Bi2AlGa (No. 160) | PBEsol (remark: without LO-TO splitting) | highest-frequency Γ mode without LO–TO splitting: 282 1/cm